Computed values

HSE06 on r2SCAN geometries gives an O atom (bonded to 2 Ga and 1 Zn; 3.89 Å from the defect) at an O vacancy (charge +2; the missing O was bonded to 1 In, 1 Ga and 1 Zn; nearest metals In at 2.3 Å, Zn at 2.4 Å, Ga at 2.7 Å, Zn at 2.9 Å and Zn at 3.5 Å) in low-density a-InGaZnO₄ model with ρ = 4.75 g·cm⁻³ (remark: such values missed their lab check; a learned potential made the glass; includes a lasting rearrangement of the glass; the sign means little, as η is near 1) a ¹⁷O quadrupole coupling constant (C_Q) of 4.35 MHz.